Calculations on a thin (10$\bar{1}$0)-oriented layer of AuIr$_2$Y$_3$Mg$_3$ (~13 Å thick, indexed on the ordered crystal's axes, outermost Y replaced by La) with HSE12s yield a DOS within ~0.2 eV of E$_F$ of 0.523 states/eV per atom.

Calculations on neutral v$_\text{In}$ in hexagonal In$_3$Sc$_{10}$Sb$_3$ (space group P$\bar{6}$2m) (relative to the pure elements, supercell of 32 atoms) with HSE06 (remark: doubtful: it includes the strain energy of another functional's geometry) yield a defect formation enthalpy ΔH$_f$ of 2.8 eV.

With HSE06, we obtain for a thin (001)-oriented layer of Ag$_2$Pd$_3$Pt (~8 Å thick, indexed on the ordered crystal's axes, outermost Ag replaced by Au) a DOS within ~0.2 eV of E$_F$ of 0.674 states/eV per atom.

Calculations on Mn$_\text{Ir}$ in rhombohedral Ga$_4$IrRu$_2$Sr (space group R$\bar{3}$m) (1 out of 4) with PBEsol (remark: doubtful) yield a substitutional energy of 0.6 eV.

With CHGNet 0.3.0 (machine-learned potential), we obtain for monoclinic VNiO$_4$ (space group C2/m) a volume of 12 Å^3/atom.

With r²SCAN+rVV10, we obtain for neutral v$_\text{O}$ in trigonal FeRaTeO$_6$ (space group P312) (27 atoms/cell) (remark: doubtful: the cell isn't fully relaxed) a net spin magnetization integrated over the cell of 12 μB and a maximum atom-resolved spin moment of 3.232 μB.

With r²SCAN+rVV10, we obtain for a (010)-oriented monoclinic Ta$_2$Mn$_2$O$_7$ surface (space group C2/m) (8.9 Å thick) (remark: not the ground state; doubtful: it includes the strain energy of another functional's geometry) a surface energy per unit area of 0.8 J/m^2.

Calculations on a (110)-oriented tetragonal ZnZrSc$_2$ surface (space group P4/mmm) (6.8 Å thick) with r²SCAN yield a WF of 3.5 eV.

Calculations on Sn$_\text{Ga}$ (site 2 of 2) in monoclinic Al$_4$Ga$_3$BN$_8$ (space group Cm) (1 out of 12) with r²SCAN yield a substitutional energy of 3.9 eV.

Calculations on Cl substituting for O in CaOF (space group C2/m) (1 in 8) with r²SCAN+D4 yield a substitutional energy of 1.7 eV.

Calculations on trigonal Ru$_2$Mo$_3$Nb$_4$ (space group P$\bar{3}$m1) with PBEsol yield a volume of 16 Å^3/atom.

With MS-B86bl, we obtain for Pt substituting for Pd (11-fold site) in BaPd4B (space group Pnma) (1 in 16) a DOS within ~0.4 eV of E$_F$ of 0.294 states/eV per atom.

With r²SCAN, we obtain for rhombohedral Sn$_2$HfMg (space group R$\bar{3}$m) an a-axis length of 3.334 Å, a lattice parameter c of 28.26 Å, a crystallographic density D$_x$ of 8.061 g cm⁻³, a mean nearest-neighbour distance of 3.039 Å and a shortest nearest-neighbor distance of 3.037 Å.

With PBEsol, we obtain for a (100)-oriented orthorhombic Zr$_2$Hf$_2$CN surface (space group Cmmm) (15.1 Å thick) a WF of 3.4 eV.

Calculations on Ga$_\text{Si}$ in monoclinic Ag$_2$BaSiSTe$_3$ (space group Cm) (1 out of 4) with r²SCAN+SOC (remark: doubtful: it includes the strain energy of another functional's geometry) yield a substitutional energy of -0.2 eV.

Calculations on La$_\text{Lu}$ in fergusonite lutetium niobate (space group C2/c) (1 out of 4) with LDA (remark: doubtful: it includes the strain energy of another functional's geometry) yield a substitutional energy of 0.4 eV.

With PBEsol, we obtain for a (110)-oriented tetragonal La$_5$Mg$_4$Ca surface (space group P4/mmm) (11.1 Å thick) (remark: doubtful) a DOS within ~0.2 eV of E$_F$ of 1.279 states/eV per atom.

Calculations on As$_\text{Se}$ in a sheet of GeSSe (12.5% As substitution) with optB88-vdW (remark: doubtful) yield a WF of 4.2 eV.

Calculations on Ag$_\text{Cu}$ in monoclinic H$_2$CuSe$_2$O$_6$ (space group P2$_1$/c) (1 out of 4) with HSE06 (remark: not the ground state) yield a maximum atom-resolved spin moment of 0.773 μB.

With r²SCAN, we obtain for a neutral Fe vacancy (3-fold site) in Fe12B5Si (space group Immm) (36-atom cell) an average displacement of first-nearest-neighbor atoms away from the defect site of -0.054 Å and a maximum atomic displacement in the host lattice of 0.096 Å.

With r²SCAN, we obtain for S$_\text{Sb}$ (site 3 of 3) in monoclinic Al$_8$P$_2$As$_3$Sb$_3$ (space group Cm) (1 out of 6) an a-axis length of 26.55 Å, a unit-cell parameter b of 4.084 Å, a lattice parameter c of 7.094 Å, an average bond length at the dopant site (4 nearest neighbors) of 2.479 Å and a relative change in volume per atom of -2.373 %.

Calculations on a (11$\bar{2}$0) slab of rhombohedral cesium hexafluorobromate (CsBrF$_6$) (space group R$\bar{3}$m) (11.5 Å thick) with r²SCAN yield a mean nearest-neighbour distance of 2.041 Å, a film thickness t from the outermost nuclear positions of 11.43 Å and a shortest nearest-neighbor distance of 1.866 Å.

With PBEsol, we obtain for a (10$\bar{1}$0)-oriented trigonal Ir$_3$Mg$_2$Sb surface (space group P$\bar{3}$m1) (7.7 Å thick) a surface energy per unit area of 1.8 J/m^2.

Calculations on LaY2AlO6 (space group R3) with PBEsol yield a ΔH$_f$ of -3.4 eV atom⁻¹.

Calculations on neutral K$_\text{La}$ in tetragonal Fe$_2$LaKO$_6$ (space group P4/mmm) (40 atoms/cell) with r²SCAN yield a DOS within ~0.4 eV of E$_F$ of 0.194 states/eV per atom, a spin polarization near E$_F$ of 5.64 % and a maximum atom-resolved spin moment of 3.175 μB.

With PBEsol, we obtain for neutral F$_\text{i}$ in orthorhombic Mg$_2$Li$_4$SiGe (space group Cmm2) (relative to the pure elements, supercell of 32 atoms) a defect formation enthalpy ΔH$_f$ of -3.6 eV.

With PBEsol, we obtain for a (11$\bar{2}$0)-oriented hexagonal AlRbPH surface (space group P6$_3$mc) (5.9 Å thick) a surface energy per unit area of 0.6 J/m^2.

Calculations on a (001)-oriented monoclinic VSr$_2$N$_3$ surface (space group C2/c) (18.3 Å thick) with r²SCAN+rVV10 yield an electron affinity of 2.2 eV.

With optPBE-vdW, we obtain for neutral Y$_\text{i}$ in orthorhombic SnAu$_5$Y$_6$ (space group Cmmm) (relative to the pure elements, supercell of 36 atoms) (remark: doubtful: it includes the strain energy of another functional's geometry) a defect formation enthalpy ΔH$_f$ of 3.2 eV.

Calculations on monoclinic La$_6$NO$_5$ (space group C2/m) with HSE06 yield a DOS within ~0.4 eV of E$_F$ of 0.342 states/eV per atom.

With PET-OMAD-S (machine-learned potential), we obtain for neutral Cd$_\text{Pb}$ (site 1 of 3) in triclinic CdPb$_3$SSe$_3$ (space group P1) (relative to the pure elements, supercell of 32 atoms) a defect formation enthalpy ΔH$_f$ of 0.2 eV.

Calculations on Ca$_\text{Sn}$ in L12 SnPd$_3$ (1 out of 8) with PBEsol yield a substitutional energy of 0.3 eV.